a Σ13(320) Mo grain boundary with S at interstitial site 2, a vacancy at the spacious site and substitutional S at the tight site was studied in LDA (SIESTA, on a learned potential's structure, single-ζ), where its specific resistance equals 1.217 fΩ m².
the S-doped Cu Σ7(123) GB (interstitial position 1, 2-fold supercell) was studied in r2SCAN (CP2K, on a learned potential's structure), where its specific resistance equals 0.4512 fΩ m².